Q: What does r²SCAN give for orthorhombic Hf2Zn3Al [Pmm2]?
A: The bulk resistivity times mean free path along the axis where the product is largest is 21.5 ×10⁻¹⁶ Ω m².

Task: estimate the r2SCAN + spin-orbit coupling result for orthorhombic MoCrRhIr [Pmmm].
Answer: magnetocrystalline anisotropy constant 4.61 MJ/m³, MAE 1.6 meV per magnetic atom, anisotropy field 35 T, magnetic hardness parameter √(K/(μ₀M_s²)) 7.32, theoretical maximum energy product 22 kJ/m³ and μ₀M_spin 0.33 T

Q: What does r2SCAN+U+rVV10 give for tetragonal VMoO5 [P4/n]?
A: The effective mass of holes in the a–b plane is 11 mₑ.

Task: estimate the r²SCAN result for rhombohedral V4Mo3 [R-3m].
Answer: nearest-neighbour bond length d(V–Mo) 2.61 Å

Q: What does r²SCAN give for tetragonal Mn2Ni3Zn [P4/mmm]?
A: The mean Mn Bader volume is 11.0 Å³, the mean Ni Bader volume is 13.1 Å³ and the mean Zn Bader volume is 11.5 Å³.

Q: What does r²SCAN give for tetragonal La2NHTe [I-4m2]?
A: The effective mass of holes in the a–b plane is 0.76 mₑ and the hole effective mass along [001] is 40 mₑ.

Q: What does r²SCAN give for orthorhombic La2PdZn3 [Pmm2] (remark: metallic, and in good metals electrons carry most of the heat)?
A: The bulk modulus divided by modulus of rigidity is 3.72, the longitudinal acoustic velocity is 3.52 km/s, the transverse speed of sound is 1.56 km/s, the average sound velocity is 1.77 km/s, the Debye temperature is 186 K and the minimum lattice contribution to the thermal conductivity is 0.46 W/(m K).

Q: What does r2SCAN shifted to the HSE06 gap give for monoclinic Zr(Se2O5)(SeO4) [Cc]?
A: The direct optical absorption onset E_onset at 1 μm⁻¹ is 4.98 eV, the computed blueshift of the absorption onset from the bandgap is 0.05 eV, the direct optical absorption onset E_onset at 10 μm⁻¹ is 5.22 eV, the direct-transition absorption coefficient α(589 nm) is 0.00 per μm and the ideal solar cell efficiency for a 0.5 μm thick absorber with direct absorption only is 0.0 %.

Task: estimate the r2SCAN+rVV10 result for monoclinic AgAl2Te3I [Cm].
Answer: mean Ag Bader volume 25.1 Å³, mean Al Bader volume 8.4 Å³, mean Te Bader volume 46.4 Å³ and mean I Bader volume 48.5 Å³

Task: estimate the r2SCAN+U+rVV10 result for monoclinic K2VCl4F2 [C2/m].
Answer: principal component of the electric field gradient at the fluorine site 3.95 ×10²¹ V/m² and EFG asymmetry parameter η at the F site 0.00

Task: estimate the r²SCAN result for monoclinic Hf2Rh3Zn2 [C2/m].
Answer: volume per atom 16 Å^3/atom

Task: estimate the r2SCAN+rVV10 result for monoclinic C9H14N2O6 [P2_1].
Answer: effective mass of electrons 8.40 mₑ

Task: estimate the r2SCAN+U result for rhombohedral CoGa2TiO6 [R3].
Answer: net magnetic moment μ 0.0 Bohr magnetons per atom

Q: What does r2SCAN+rVV10 give for tetragonal CaSnAs [P4/nmm]?
A: The plasma frequency is 4.34 eV, the r.m.s. Fermi speed is 8.86 ×10⁵ m/s, the resistivity–mean free path product (ρλ) is 25.5 ×10⁻¹⁶ Ω m², the minimum plasma energy ħω_p is 2.02 eV, the ω_p,max is 5.12 eV and the electrical resistivity times electron mean free path (ρ·λ) for transport along the best axis is 19.4 ×10⁻¹⁶ Ω m².

Task: estimate the r²SCAN result for hexagonal NbCrSi [P-62m].
Answer: density of states at the Fermi energy 0.48 per eV per atom

Task: estimate the r²SCAN result for RbCr4TiSe8 [C2/m].
Answer: volume per atom 22 Å^3/atom

Q: What does r²SCAN give for monoclinic NaTl2In3Br6 [C2/m]?
A: The r2SCAN band gap without spin-orbit coupling is 2.09 eV.

Task: estimate the r²SCAN result for Ca13Nb3Si8O36 [P1].
Answer: stiffness matrix element C24 1.5 GPa, stiffness matrix element C25 1.7 GPa, stiffness matrix element C26 2.4 GPa, stiffness matrix element C34 -3.6 GPa, stiffness matrix element C35 -1.4 GPa and stiffness matrix element C36 1.6 GPa

Task: estimate the r²SCAN result for monoclinic Y3Zn7Ga4 [C2/m].
Answer: bulk modulus B 86 GPa

Task: estimate the r²SCAN result for orthorhombic TiNb2Ir3 [Cmmm].
Answer: ε_2 at 3 eV excluding the intraband (Drude) term 28 and ε_2 at 5 eV excluding the intraband (Drude) term 15

Q: What does r2SCAN+rVV10 give for NpH4I5 [P1]?
A: The hole effective mass parallel to the layers is 29 mₑ, the density-of-states mass m_d* for holes is 7.8 mₑ, the valence band effective density of states N_v at 300 K is 5.4e+20 cm⁻³, the energy separation to the next valence band of the same spin is 0.04 eV and the energy separation between the spin-up and spin-down valence-band maxima is 0.09 eV.

Q: What does r2SCAN+rVV10 give for C16H11OCl [P1]?
A: The G-modulus is 4.7 GPa, the Young's modulus is 12.4 GPa, the Poisson ratio (ν) is 0.33, the calculated density is 1.49 g/cc, the inverse volume compressibility is 11.6 GPa and the elastic anisotropy (universal index) is 2.9.

Task: estimate the r²SCAN result for Ca2LaYS4 [P2/m].
Answer: width of the photon-energy range with hyperbolic dispersion 0.00 eV and avg. Im ε_inter for λ from 800 to 2500 nm 3.2

Q: What does r²SCAN give for tetragonal La3Ru2Au [P4/mmm]?
A: The plasma frequency is 3.51 eV, the r.m.s. Fermi speed is 5.80 ×10⁵ m/s, the resistivity–mean free path product (ρλ) is 24.1 ×10⁻¹⁶ Ω m², the minimum plasma energy ħω_p is 3.46 eV, the ω_p,max is 3.61 eV and the electrical resistivity times electron mean free path (ρ·λ) for transport along the best axis is 22.3 ×10⁻¹⁶ Ω m².

Q: What does r2SCAN+U+rVV10 give for monoclinic LaFe2Br8 [Cm]?
A: The principal component of the electric field gradient at the lanthanum site is -4.96 ×10²¹ V/m², the EFG asymmetry parameter η at the La site is 0.64, the La quadrupolar coupling constant C_Q (absolute value) is 24.7 MHz and the highest pure quadrupole resonance frequency of lanthanum is 5.06 MHz.

Q: What does r²SCAN give for rhombohedral Ti2Be17 [R-3m]?
A: The n(Ti 3d) per atom summed over filled states is 2.8 and the band center ε_3d − E_F of occupied Ti states is -1.72 eV.

Task: estimate the r²SCAN result for rhombohedral Sc2NTe [R-3m].
Answer: principal component of the electric field gradient at the scandium site 1.02 ×10²¹ V/m², EFG asymmetry parameter η at the Sc site 0.00, Sc quadrupolar coupling constant C_Q (absolute value) 5.42 MHz, highest pure quadrupole resonance frequency of scandium 1.16 MHz, principal component of the electric field gradient at the nitrogen site -0.31 ×10²¹ V/m² and EFG asymmetry parameter η at the N site 0.00

Q: What does r²SCAN give for tetragonal Na5Nd4Si4O16F [I-4]?
A: The principal component of the electric field gradient at the silicon site is 1.00 ×10²¹ V/m², the EFG asymmetry parameter η at the Si site is 0.27, the principal component of the electric field gradient at the fluorine site is -3.09 ×10²¹ V/m² and the EFG asymmetry parameter η at the F site is 0.00.

Q: What does r²SCAN give for monoclinic MgPt3In2 [P2/m]?
A: The ⟨q_Bader⟩(Mg) is 1.64 e, the ⟨q_Bader⟩(Pt) is -1.10 e and the ⟨q_Bader⟩(In) is 0.84 e.

Task: estimate the r²SCAN result for monoclinic Ba(O2)2 [C2/c].
Answer: relative change in magnetic moment per unit volumetric strain, (dM/M)/(dV/V) 0.05 and inverse volume compressibility 51.2 GPa

Task: estimate the r²SCAN result for MgPd2Bi [Fm-3m].
Answer: stiffness matrix element C11 121 GPa, stiffness matrix element C12 95.6 GPa and stiffness matrix element C44 34.0 GPa

Task: estimate the HSE result for monoclinic Gd(NO3)3 [P2_1/c].
Answer: computed min. direct gap 5.34 eV